DFT results

A (010) slab of AlBN2 (around 10 Å in thickness, indices relative to the ordered structure's axes) was studied in HSE06 hybrid DFT, where its ionization potential (IP) equals 6.00 eV.
A sheet of SnGeSb4Te8 [Cm] (1 layer) was studied in r2SCAN meta-GGA (remark: doubtful), where its EA equals 4.66 eV.
Within DFT (PBEsol), a substitutional N impurity at the O site (site 2 of 6) in TiSiO4 (titanium orthosilicate) [P2, monoclinic] (substitution level 1/24) is found to have a total spin moment m_s of the cell of 1 Bohr magnetons and a maximum spin magnetic moment on a single atom of 0.548 Bohr magnetons.
Within r2SCAN meta-GGA, a substitutional C impurity at the P site in Ga3PAs2 [P3m1, trigonal] (+0.5% (0001) biaxial strain ({111} of the parent cubic lattice), 1 out of 4 replaced) (remark: doubtful: it includes the strain energy of another functional's geometry) is found to have a substitutional energy of 3.48 eV.
Within HSE06 hybrid DFT, the (100) surface plane of SnPb2SeTe2 [Imm2, orthorhombic] (4.4 Å thick film) is found to have an EA of 3.33 eV.
Within PET-OMAD-S (machine-learned potential), a neutral Sb-on-In antisite defect in indium aluminum antimonide (In2AlSb3) [I-4m2, tetragonal] (30-atom simulation cell, with respect to the elemental phases) is found to have a defect formation energy of 1.01 eV.
The (100) surface plane of Zr3Ga2 intermetallic [P4/mbm, tetragonal] (10.9 Å thick film) was studied in DFT (PBE), where its electronic density of states near the Fermi level (within about 0.2 eV) equals 1.246 states/eV per atom.
An isolated sheet of 3R-molybdenum disulfide (3 monolayers) was studied in non-SCC DFTB+LJ (tight binding), where its calculated VBM–CBM gap equals 1.89 eV.